{"compound": "solid Sc(C5H4SiMe3)3 (C5H4SiMe3 has SMILES C[Si](C)(C)c1cc[cH-]c1)", "system": "molecular crystal, space group Pbca, 8 formula units per primitive cell, hypothetical packing copied from the Lu analogue", "method": "rev-vdW-DF2", "remark": "this method missed its lab check on differences between like compounds; this functional's sublimation energies depend on the pseudopotentials", "static energy of sublimation ΔE_sub, phonons and molecular vibrations excluded [kJ mol⁻¹]": 150.6, "ΔH_subl at 298 K (est., static energy less 2RT) [kJ mol⁻¹]": 145.6, "intermolecular cohesive energy (molecules fixed in their crystal conformation) [kJ mol⁻¹]": 162.9, "single-molecule energy change on optimisation in vacuo from the solid-state geometry [kJ mol⁻¹]": -12.3}